{"compound": "Ca3 Pd2 Sn7", "space_group": "Cmmm", "method": "r2SCAN", "Pd 4d orbital occupancy per atom": 9.4, "EF-referenced center of mass of the occupied Pd 4d partial DOS [eV]": -3.63, "Sn 5s orbital occupancy per atom": 1.6, "EF-referenced center of mass of the occupied Sn 5s partial DOS [eV]": -7.28, "Sn 5p orbital occupancy per atom": 2.9, "EF-referenced center of mass of the occupied Sn 5p partial DOS [eV]": -2.84}
{"compound": "C16H12O5Zn", "space_group": "P2/c", "method": "r2SCAN+rVV10", "splitting of the top two valence bands [eV]": 0.32}